Calculated properties

Ag1 Sc3 [Imma, No. 74]
functional: r²SCAN
Sc 3d partial density of states at the Fermi level per eV per Sc atom: 0.35
Ag 4d partial density of states at the Fermi level per eV per Ag atom: 0.027

Hf3PdC [Cmcm]
functional: r²SCAN
Hf 5d partial density of states at the Fermi level per eV per Hf atom: 0.68
Pd 4d partial density of states at the Fermi level per eV per Pd atom: 0.19
C 2p partial density of states at the Fermi level per eV per C atom: 0.089

Ag1 Ba2 In4 Pd3 [P4̄m2, No. 115]
functional: r²SCAN
Ba 5d partial density of states at the Fermi level per eV per Ba atom: 0.60
Pd 4d partial density of states at the Fermi level per eV per Pd atom: 0.18
Ag 4d partial density of states at the Fermi level per eV per Ag atom: 0.053
In 5s partial density of states at the Fermi level per eV per In atom: 0.065
In 5p partial density of states at the Fermi level per eV per In atom: 0.73

Cu3 Ge1 S1 Se3 [Cm, No. 8]
functional: r²SCAN
Cu 3d partial density of states at the Fermi level per eV per Cu atom: 0.60
Ge 4s partial density of states at the Fermi level per eV per Ge atom: 0.011
Ge 4p partial density of states at the Fermi level per eV per Ge atom: 0.045
Se 4p partial density of states at the Fermi level per eV per Se atom: 0.65
S 3p partial density of states at the Fermi level per eV per S atom: 0.43

Sc12C5N [C2/m]
functional: r²SCAN
Sc 3d partial density of states at the Fermi level per eV per Sc atom: 0.53
C 2p partial density of states at the Fermi level per eV per C atom: 0.038
N 2p partial density of states at the Fermi level per eV per N atom: 0.031

In1 La2 Pd3 Sn4 [P4̄m2, No. 115]
functional: r²SCAN
Sn 5p partial density of states at the Fermi level per eV per Sn atom: 0.30

Pt3 Rh3 V2 [P6̄m2, No. 187]
functional: r²SCAN
V 3d partial density of states at the Fermi level per eV per V atom: 0.81
Rh 4d partial density of states at the Fermi level per eV per Rh atom: 0.91
Pt 5d partial density of states at the Fermi level per eV per Pt atom: 0.65

Cr2Pd8Ge [Immm]
functional: r²SCAN
Cr 3d partial density of states at the Fermi level per eV per Cr atom: 1.65
Pd 4d partial density of states at the Fermi level per eV per Pd atom: 0.45
Ge 4s partial density of states at the Fermi level per eV per Ge atom: 0.071
Ge 4p partial density of states at the Fermi level per eV per Ge atom: 0.27

As2 Ca1 Pt5 [Immm, No. 71]
functional: r²SCAN
Ca 3d partial density of states at the Fermi level per eV per Ca atom: 0.16
Pt 5d partial density of states at the Fermi level per eV per Pt atom: 0.56
As 4s partial density of states at the Fermi level per eV per As atom: 0.033
As 4p partial density of states at the Fermi level per eV per As atom: 0.42

Ni1 Zr3 [Cmcm, No. 63]
functional: r²SCAN
Zr 4d partial density of states at the Fermi level per eV per Zr atom: 1.07
Ni 3d partial density of states at the Fermi level per eV per Ni atom: 0.44

N6 Np1 Sr2 U1 [C2/m, No. 12]
functional: r²SCAN
Sr 4d partial density of states at the Fermi level per eV per Sr atom: 0.062
U 6d partial density of states at the Fermi level per eV per U atom: 0.087
U 5f partial density of states at the Fermi level per eV per U atom: 0.49
Np 6d partial density of states at the Fermi level per eV per Np atom: 0.077
Np 5f partial density of states at the Fermi level per eV per Np atom: 0.50
N 2p partial density of states at the Fermi level per eV per N atom: 0.52

ZrTi2PdN [P4/mmm]
functional: r²SCAN
Zr 4d partial density of states at the Fermi level per eV per Zr atom: 0.50
Ti 3d partial density of states at the Fermi level per eV per Ti atom: 0.98
Pd 4d partial density of states at the Fermi level per eV per Pd atom: 0.23
N 2p partial density of states at the Fermi level per eV per N atom: 0.029